At the DD-r²SCAN level, an Au substitutional on Si (Au_Si) in β-silicon nitride (net spin 0 μB at charge -1 and 1 μB at charge -2, in a metastable form at charge -2) (remark: the spin is unsure) shows an offset ΔQ of the potential energy curve minima for charge states -1 and -2 of 6.86 amu^½ Å and a largest single-atom relaxation between charge states -1 and -2 of 0.52 Å.

At the HISS level, a vacancy–vacancy defect pair (V_Si–V_O) in alpha-quartz silicon dioxide (space group No. 154) (net spin 0 μB at charge +2 and 1 μB at charge +1, in a metastable form at charge +2) (remark: a lower electronic state was found; it has rearranged away from the named sites; one charge is never the lowest (negative U); an unsure charge correction) shows an offset ΔQ of the potential energy curve minima for charge states +2 and +1 of 19.20 amu^½ Å and a largest single-atom relaxation between charge states +2 and +1 of 1.37 Å.